HfMgN₂ [I4₁/amd, #141], Zn substitutional on Mg (Zn_Mg), 1 in every 8 substituted
functional: DFT (r2SCAN)
substitution energy: 2.3 eV

Zr4NiZn3 [P4/mmm], Hg substituting for Zn (site 2 of 2), 1 in 12
functional: WC
remark: doubtful: it includes the strain energy of another functional's geometry
substitution energy: -0.3 eV

Cu₄PtMg [F4̄3m, #216], Ag substitutional on Mg (Ag_Mg), 1 in every 4 substituted
functional: DFT (r2SCAN)
substitution energy: 1.2 eV

cesium cobalt trichloride [P6₃/mmc, #194], Cu substitutional on Co (Cu_Co), 25% Cu-doped
functional: DFT (PBEsol)
D(E) averaged from about 0.4 eV below to about 0.4 eV above E_F: 0.707 states/eV per atom
spin polarization around the Fermi energy: -52.62 %
M_tot per cell: 8.975 Bohr magnetons
maximum site-projected spin moment: 2.464 Bohr magnetons

Sn₅Mg₃O₈ [P4mm, #99], Ga substitutional on Sn (Ga_Sn) (site 1 of 4), 1 in every 10 substituted
functional: rVV10
calculated energy gap between occupied and unoccupied states: 0.214 eV

barium trisulfide [Aea2, #41]
functional: DFT (PBEsol)
G_H: 6.00 GPa
Hill-averaged Young's modulus: 16.87 GPa
Poisson's ratio (Hill): 0.406
polycrystalline longitudinal elastic wave velocity v_l: 3.249 km/s
transverse sound velocity v_t of the polycrystalline aggregate: 1.293 km/s
Debye characteristic temperature from elastic data: 145.4 K

MgSc3Au2 [P4/mmm], neutral Sc vacancy (13-fold site), 54-atom cell, from the pure elements
functional: vdW-DF-C09
remark: doubtful: it includes the strain energy of another functional's geometry
formation enthalpy: 1.8 eV

La2RhCo3As4 [C222], Bi substituting for As (site 1 of 3), 1 in 12
functional: DFT (PBEsol)
substitution energy: 2.2 eV

SnGe [P6₃mc, #186]
functional: DFT (r2SCAN)
lattice parameter a: 4.318 Å
c-axis lattice parameter: 7.120 Å
theoretical density: 5.529 g/cm3
mean NN distance: 2.649 Å
minimum pair distance r_min (H atoms omitted): 2.649 Å

V₂HgZnO₇ [C2, #5]
functional: mBJ
strong-absorption onset (α = 10 μm⁻¹): 3.460 eV
reflectance at 589 nm: 15.02 %
index of refraction n for 589 nm light: 2.266
extinction coefficient k at 589 nm: 0.000
index of refraction n for 193 nm light: 1.842
extinction coefficient k at 193 nm: 1.408

CuNi₂Co₇ [P3m1, #156], Pd substitutional on Ni (Pd_Ni) (site 2 of 2), 12.5% Pd-doped
functional: DFT (PBEsol)
D(E) averaged from about 0.4 eV below to about 0.4 eV above E_F: 0.932 states/eV per atom
spin polarization around the Fermi energy: -57.55 %
M_tot per cell: 50.31 Bohr magnetons
maximum site-projected spin moment: 1.696 Bohr magnetons

Sn₃Ti₂Se₁₀ [P1̄, #2], Te substitutional on Se (Te_Se) (site 2 of 5), 1 in every 20 substituted
functional: r2SCAN+D3(BJ)
D(E) averaged from about 0.4 eV below to about 0.4 eV above E_F: 0.226 states/eV per atom

YHOSe (100) surface [P2₁/m, #11], t_film = 10.3 Å
functional: DFT (r2SCAN)
surface energy γ: 0.5 J/m²

Co₅Fe [P6̄2m, #189], Zn substitutional on Co (Zn_Co) (next to 10 Co and 2 Fe), 1 in every 30 substituted
functional: DFT (PBEsol)
remark: doubtful
M_tot per cell: 59.36 Bohr magnetons

Co6Ga5Ge [Cmmm], (010) surface, 18.1 Å film
functional: PBEsol+DMFT
long-time d-shell moment in the paramagnet (maximum over sites): 0.276 Bohr magnetons
max. d-shell μ_inst: 1.433 Bohr magnetons
quasiparticle mass enhancement: 1.501

GaRh₂V (100) surface [I4/mmm, #139], t_film = 3.9 Å
functional: SOGGA
magnetic moment per atom: 0.2 μB/atom

CrNb₂ZrC₄ (112̄0) surface [R3m, #160], t_film = 6.3 Å
functional: DFT (PBEsol)
mean NN distance: 2.041 Å
film thickness t from the outermost nuclear positions: 4.756 Å
shortest interatomic distance: 1.881 Å

HgBa₂AsP [Cmc2₁, #36]
functional: hybrid DFT (HSE06)
mixing enthalpy with respect to Cmc21 Ba₂HgAs₂ and Cmc21 Ba₂HgP₂: -5.782 meV/atom

PdSc₆Si₂ [P31m, #157], neutral Sc vacancy (V_Sc) (11-fold site), supercell size: 27 atoms, reference: pure elements
functional: DFT (PBEsol)
formation enthalpy: 2.0 eV

delta-AuSn [P63/mmc], Y substituting for Sn, 6.25% Y
functional: DFT (r2SCAN)
lattice parameter a: 4.367 Å
c-axis lattice parameter: 5.598 Å
average distance from the dopant site to its 6 nearest neighbors: 2.953 Å
ΔV/V (per-atom volumes): 0.525 %

LiRaAgAs2 [I-4m2], neutral Ra vacancy, 25-atom cell, from the pure elements
functional: hybrid DFT (HSE06)
remark: doubtful: it includes the strain energy of another functional's geometry
formation enthalpy: 3.4 eV

Ga₅InTeSe₃S₂ [Cm, #8]
functional: rev-vdW-DF2
E_form: -0.5 eV per atom

Al₂Ni₂PtCo [P4mm, #99]
functional: DFT (PBEsol)
C13: 188.1 GPa
C33: 219.5 GPa
C44: 144.9 GPa
maximum site-projected spin moment: 1.224 Bohr magnetons
Poisson's ratio (Hill): 0.341
polycrystalline longitudinal elastic wave velocity v_l: 5.449 km/s

AsP [R3̄m, #166], Te substitutional on P (Te_P), 1 in every 26 substituted
functional: rMS-RPBEl
remark: doubtful: it includes the strain energy of another functional's geometry
substitution energy: 1.3 eV